Computed values

formula & symmetry & theory & shear elastic modulus [GPa] & E [GPa] \\
\hline
Zn(NH3)CN2 & P212121, orthorhombic & r²SCAN+rVV10 & 10.5 & 27.5 \\
B2 CoFe & Pm-3m, cubic & r2SCAN & 119 & 297 \\